DFT results

crystal, method, remark, result
Os(0001) on ZnWO4(010) (wolframite structure), r2SCAN+rVV10, this method failed a lab check: a work of adhesion's change between two substrates, interfacial work of separation 1.26 J m⁻²; work of adhesion (capped at twice the metal surface energy) 1.26 J m⁻²; contact angle 131 deg
tetragonal Ta2Ni(110)/delafossite PtCoO2(0001), r2SCAN+rVV10, -, interfacial work of separation 7.34 J m⁻²; shortest nearest-neighbor distance across the interface 2.59 angstrom; Φ(Ta2Ni) − Φ(PtCoO2) -1.23 eV
tetragonal WSi2(001)/anti-Ruddlesden-Popper Na4OI2(001), r2SCAN+rVV10, this method failed a lab check: work of separation, interfacial work of separation 0.47 J m⁻²
CrB-type TaB(111)/skutterudite IrAs3(110), r2SCAN+rVV10, this method failed a lab check: work of separation, interfacial work of separation 3.14 J m⁻²
Cmcm ScGe2(010) on Fm-3m Rh2P(100), r2SCAN+rVV10, -, interfacial work of separation 4.97 J m⁻²; shortest nearest-neighbor distance across the interface 2.52 angstrom; Φ(ScGe2) − Φ(Rh2P) 0.56 eV
hexagonal La10Si8O3(10-10)/orthorhombic YGe(010), r2SCAN+rVV10, -, interfacial work of separation 1.69 J m⁻²; shortest nearest-neighbor distance across the interface 2.50 angstrom; Φ(La10Si8O3) − Φ(YGe) -1.40 eV
tetragonal LaCuOSe(100)/tetragonal Cu2HgSiTe4(110), r2SCAN+rVV10, -, interfacial work of separation 0.69 J m⁻²; shortest nearest-neighbor distance across the interface 2.30 angstrom; interfacial dipole energy -1.25 eV
Al(111)/Nb2O5(111) interface, r2SCAN+rVV10, this method failed its lab check, interfacial work of separation 1.04 J m⁻²; work of adhesion (capped at twice the metal surface energy) 1.04 J m⁻²; contact angle 90 deg
Pm-3m SmRh(100) on Fm-3m ScSe(100), r2SCAN+rVV10, -, interfacial work of separation 2.42 J m⁻²; shortest nearest-neighbor distance across the interface 2.41 angstrom; Φ(SmRh) − Φ(ScSe) 1.12 eV
Fm-3m Rh(110) on F-43m BeS(110), r2SCAN+rVV10, this method failed a lab check: work of separation, interfacial work of separation 1.79 J m⁻²
pyrochlore Bi2Ir2O7(100)/tetragonal NiSi3P4(100), r2SCAN+rVV10, this method failed a lab check: work of separation, interfacial work of separation 1.91 J m⁻²
hexagonal MoN(10-10)/CrVO4-type InVO4(011), r2SCAN+rVV10, this method failed a lab check: work of separation, interfacial work of separation 1.67 J m⁻²